Simulation summary

RuCo (space group Pmma, orthorhombic) by DFT-r2SCAN => formation energy from the elements 0.18 eV atom⁻¹